r2SCAN+rVV10 predicts that Sr2Ga2S5 [Pbca] has a density of 3.79 g/cm³, an energy above competing phases of 1 meV/atom and a cohesive energy of 4.45 eV/atom.
r2SCAN predicts that CaCu4In [F-43m, #216] has a density of 7.31 g/cm³, an energy above competing phases of 20 meV/atom and a states at Fermi level of 0.45 per eV per atom.
r2SCAN+rVV10 predicts that ZnHPO4·H2O [P1, #1] has a density of 2.78 g/cm³, an energy above competing phases of 26 meV/atom and a cohesive energy of 4.34 eV/atom.
r2SCAN+rVV10 gives Sb8S3 [R-3m] a density of 5.80 g/cm³, an energy above competing phases of 59 meV/atom, a cohesive energy of 2.96 eV/atom and a states at Fermi level of 0.05 per eV per atom.
r2SCAN+rVV10 predicts that MgHg4Te5 [R3m, #160] has a density of 7.05 g/cm³, an energy above competing phases of 5 meV/atom and a cohesive energy of 2.04 eV/atom.
r2SCAN gives MgNi3C [Pm-3m] a density of 6.51 g/cm³, an energy above competing phases of 53 meV/atom, a cohesive energy of 4.77 eV/atom and a states at Fermi level of 0.96 per eV per atom.
r2SCAN+D4 predicts that YSe5 [Cmcm] has a density of 4.82 g/cm³, an energy above competing phases of 179 meV/atom and a states at Fermi level of 0.54 per eV per atom.
r2SCAN gives ThHg6 [R-3, #148] a density of 13.65 g/cm³, an energy above competing phases of 69 meV/atom, a cohesive energy of 1.35 eV/atom and a states at Fermi level of 0.55 per eV per atom.
PBEsol predicts that YTaGe [P4/nmm, #129] has a density of 9.24 g/cm³, an energy above competing phases of 0 meV/atom and a states at Fermi level of 0.55 per eV per atom.
r2SCAN gives EuMnSbF [P4/nmm, #129] a density of 6.75 g/cm³, an energy above competing phases of -50 meV/atom and a cohesive energy of 4.21 eV/atom.
r2SCAN predicts that KAuSe2 [P4/mbm, #127] has a density of 5.88 g/cm³, an energy above competing phases of -47 meV/atom and a cohesive energy of 3.03 eV/atom.
r2SCAN predicts that ZrTa3N4 [Pm-3m, #221] has a density of 13.10 g/cm³, an energy above competing phases of 310 meV/atom, a cohesive energy of 7.29 eV/atom and a states at Fermi level of 0.39 per eV per atom.